Calculated properties

A N_{Te} center in indium monotelluride in R3m (3a site (0, 0, 0.28), most favorable growth conditions for the defect) was studied in r2SCAN+rVV10 with HSE06 band edges, where its formation energy with Fermi level in mid gap equals 2.19 eV.

Within r2SCAN with HSE06 band edges, C on O's site in SnTe3O8 in Ia-3 (site 16c at 0.17 0.17 0.17) (remark: further charges may be stable) is found to have a transition level above valence band (+4/-2) of 2.84 eV and a transition level below conduction band (+4/-2) of 1.81 eV.